{"compound": "MnGaGe", "space_group": "P4/nmm", "system": "point defect Nb_Ge, site fraction 1/8", "method": "PBEsol+DMFT", "largest lasting moment of a d shell in the paramagnet [μB]": 2.625, "largest instantaneous moment of a d shell [μB]": 3.039}
{"compound": "GaPbIO6", "space_group": "P312", "system": "(11-20) surface, 7.8 Å film", "method": "HSE06 hybrid DFT", "surface energy [J/m2]": 0.99}
{"compound": "In3Se (11-20) surface", "space_group": "R-3m", "system": "d_slab = 5.9 Å", "method": "vdW-DF3-opt1", "remark": "doubtful: it includes the strain energy of another functional's geometry", "surface energy [J/m2]": 0.44}
{"compound": "Ni2AuCuSn4", "space_group": "P-3m1", "method": "HSE06 hybrid DFT", "calculated band gap [eV]": 0.00}
{"compound": "GaBSb2", "space_group": "R3m", "system": "point defect Sn_Ga, doped with 14.3% tin", "method": "r2SCAN+rVV10", "density of states within about 0.4 eV of the Fermi level [states/eV per atom]": 0.229}
{"compound": "Cd3Se2Te (010) surface", "space_group": "Imm2", "system": "d_slab = 13.2 Å", "method": "HLE17", "ionization energy [eV]": 6.75}
{"compound": "In5GaP4Sb2", "space_group": "Cm", "system": "neutral point defect Sb_i, 36-atom host supercell", "method": "HSE06 hybrid DFT", "calculated gap between filled and empty levels [eV]": 0.000}
{"compound": "AgCuS6", "space_group": "C2/m", "system": "two-dimensional crystal, 1L", "method": "r2SCAN+D3(BJ)", "work function [eV]": 5.19}
{"compound": "ScHf3Al8", "space_group": "P3m1", "system": "Pb substituting for Al (site 3 of 4), 1 in 24", "method": "BLYP", "remark": "doubtful: it includes the strain energy of another functional's geometry", "substitution energy [eV]": 2.28}
{"compound": "In2Ga4As5Sb", "space_group": "Pm", "system": "Si substituting for Ga (site 1 of 4), 1 in 8", "method": "PET-OMat-S (machine-learned potential)", "substitution energy [eV]": 1.06}
{"compound": "ScZr2PdCu2Al3", "space_group": "Amm2", "system": "point defect Cd_Pd, site fraction 1/4", "method": "SevenNet-l3i5 (machine-learned potential)", "substitution energy [eV]": 2.35}
{"compound": "SrCo2GeN", "space_group": "Cmcm", "system": "neutral Co vacancy, 30-atom cell", "method": "r2SCAN meta-GGA", "remark": "doubtful: the cells may be in different spin or electronic states, so their differences needn't come from the stated change", "density of states within about 0.4 eV of the Fermi level [states/eV per atom]": 0.474, "spin polarisation near the Fermi level [%]": 3.03, "net spin moment of the cell [μB]": 1.835, "largest spin moment on one atom [μB]": 1.293}
{"compound": "Ti2NiSi2", "space_group": "P4/mbm", "method": "MS-B86bl", "formation energy [eV/atom]": -0.73}
{"compound": "AlB3N2P2", "space_group": "Cm", "system": "two-dimensional crystal, 1L", "method": "HSE06+D3", "calculated smallest direct gap [eV]": 3.277}
{"compound": "Hf2Zr6SiCN4", "space_group": "C2", "method": "PET-MAD-S 1.6 (machine-learned potential)", "bulk modulus [GPa]": 173}
{"compound": "ZrTa2WC4", "space_group": "I-4m2", "method": "PET-MAD-S 1.6 (machine-learned potential)", "lowest optical phonon at the zone centre (negative if imaginary) [cm⁻¹]": 45.60}